1. HfO2 in the antipolar Pbca structure, dual-substituted on the cation sublattice with 3.12% Y and 3.12% Ta, fully relaxed, single Hf30YTaO64 SQS: LDA (remark: not checked against measurements) min(a_pc, b_pc, c_pc) 4.954 Å, intermediate-length cell edge in the pseudocubic setting 5.007 Å, largest of the three pseudocubic cell lengths 5.180 Å
2. tetragonal (P42/nmc) HfO2 doped with 37.5 at.% Ce (cation basis), fully relaxed, single Hf20Ce12O64 SQS: PBEsol (remark: the tetragonal cell is distorted, and is tetragonal only on average) min(a_pc, b_pc, c_pc) 5.187 Å, intermediate-length cell edge in the pseudocubic setting 5.211 Å, largest of the three pseudocubic cell lengths 5.280 Å